tetragonal LaIr2In2 [I4/mmm, #139] by vdW-DF3-opt2 -> formation enthalpy -0.27 eV atom⁻¹